DFT results

According to DFT (r2SCAN), Cd3Au2(10-10) surface (#164) has an E_surf of 0.78 J m⁻². According to DFT (r2SCAN), Al2Cu2NbTa(0 1 0) surface (#38) has an E_surf of 2.24 J m⁻². According to r2SCAN+D4, Bi4Te3S3(11-20) surface (#160) has an E_surf of 0.55 J m⁻². According to DFT (r2SCAN), the (4 1 1) surface plane of Nb5Si3 (pentaniobium trisilicide) (#140) has an E_surf of 2.44 J m⁻². According to DFT (r2SCAN), ZnLi6Ge2(1 0 -1) surface (#12) (remark: perhaps lowered by a distortion) has an E_surf of 0.52 J m⁻². At the r2SCAN+rVV10 level, RbSmC2O6(2 2 -1) surface (#15) shows an E_surf of 0.60 J m⁻². At the DFT (r2SCAN) level, the (210) surface of HgSiN2 (Pna21) (remark: may be polar) shows an E_surf of 1.41 J m⁻². At the DFT (r2SCAN) level, the (1 0 1) surface plane of GeS2 (germanium disulfide) (#122) shows an E_surf of 0.55 J m⁻². At the DFT (r2SCAN) level, Ga2Pr2Ge(0 1 1) surface (#71) shows an E_surf of 0.61 J m⁻². At the r2SCAN+rVV10 level, BiTeS3(1 1 1) surface (#11) (remark: perhaps lowered by a distortion) shows an E_surf of 0.12 J m⁻². According to DFT (r2SCAN), Mo8W2Nb(3 1 0) surface (#12) has an E_surf of 3.32 J m⁻². At the r2SCAN+rVV10 level, Al2Zn3Te6(1 0 0) surface (#5) shows an E_surf of 0.55 J m⁻². At the DFT (r2SCAN) level, the (1 1 1) surface plane of Sr2CeO4 (distrontium cerate) (#55) shows an E_surf of 0.90 J m⁻². At the DFT (r2SCAN) level, MgBiO3(1 0 0) surface (#14) (remark: perhaps lowered by a distortion) shows an E_surf of 0.70 J m⁻². According to DFT (r2SCAN), Nb2Zr3Ge3(11-22) surface (#193) has an E_surf of 2.01 J m⁻². According to DFT (r2SCAN), AlGaCdSe4(2 1 1) surface (#82) has an E_surf of 0.51 J m⁻². At the DFT (PBEsol) level, CrNb4Si3(1 0 1) surface (#140) (spin polarization neglected) shows an E_surf of 2.60 J m⁻². According to DFT (r2SCAN), IrHf2Ge(0 0 1) surface (#11) has an E_surf of 1.71 J m⁻². At the DFT (PBEsol) level, Al3La4O10(1 1 4) surface (#139) shows an E_surf of 1.34 J m⁻². According to r2SCAN+rVV10, Cu2GeSe4(1 0 0) surface (#121) has an E_surf of 0.47 J m⁻². At the r2SCAN+rVV10 level, Zn2CaAs2(0001) surface (#164) shows an E_surf of 0.67 J m⁻². According to DFT (r2SCAN), Mo2ThSi2C(0 0 1) surface (#123) has an E_surf of 1.80 J m⁻². At the r2SCAN+rVV10 level, GaScZnO4(1 1 0) surface (#95) shows an E_surf of 1.45 J m⁻². At the DFT (r2SCAN) level, VNb2C2(0 1 0) surface (#12) shows an E_surf of 2.13 J m⁻².